Computed values

[r2SCAN+rVV10, from the Fermi surface] TlSe-type InGaTe2 (I4/mcm): mean plasma energy ħω_p = 0.58 eV
[r2SCAN, from the Fermi surface] Li2Ca2Ta3O10 (I4/mmm): mean plasma energy ħω_p = 2.53 eV
[r2SCAN, from the Fermi surface] orthorhombic Pd4InGe (No. 62): mean plasma energy ħω_p = 4.95 eV
[r2SCAN, from the Fermi surface] hexagonal BaCuGe (No. 187): mean plasma energy ħω_p = 4.22 eV
[r2SCAN, from the Fermi surface] monoclinic ReGe2 (No. 12): mean plasma energy ħω_p = 1.81 eV
[r2SCAN+rVV10, from the Fermi surface] mu-Ta6Co7: mean plasma energy ħω_p = 1.62 eV
[r2SCAN+rVV10, from the Fermi surface] orthorhombic Ta4BTe8 (No. 55): mean plasma energy ħω_p = 1.86 eV
[r2SCAN, from the Fermi surface] trigonal InSb4Te7 (No. 164): mean plasma energy ħω_p = 1.58 eV
[r2SCAN, from the Fermi surface] L12 TiPt3 (No. 221): mean plasma energy ħω_p = 2.46 eV
[r2SCAN+rVV10, from the Fermi surface] orthorhombic TaMoTe4 (No. 31): mean plasma energy ħω_p = 2.26 eV
[r2SCAN, from the Fermi surface] tetragonal LiSc4Ni3 (No. 139): mean plasma energy ħω_p = 3.71 eV
[r2SCAN, from the Fermi surface] cubic Mo3Ru (No. 223): mean plasma energy ħω_p = 5.04 eV
[r2SCAN, from the Fermi surface] rhombohedral ZrNb3C4 (No. 166): mean plasma energy ħω_p = 5.49 eV
[r2SCAN, from the Fermi surface] trigonal TaCo3Ga2 (No. 164): mean plasma energy ħω_p = 2.11 eV
[r2SCAN, from the Fermi surface] orthorhombic NbPd2 (No. 71): mean plasma energy ħω_p = 5.99 eV
[r2SCAN+rVV10, from the Fermi surface] rhombohedral In3Se4 (No. 166): mean plasma energy ħω_p = 3.38 eV